DFT results

We ran r2SCAN on a neutral Si vacancy (VSi) in orthorhombic antiperovskite Ca₃SiO (space group Pnma, no. 62) (Si-rich) and found that its formation energy is 3.05 eV.